Simulation summary

When AlPOTeSe2 (P1, triclinic) is calculated with DFT (LDA) (remark: doubtful: it includes the strain energy of another functional's geometry), the excess enthalpy over a mechanical mixture of P1 AlPOSe3 and P1 AlPOTe3 is 7.199 meV per atom.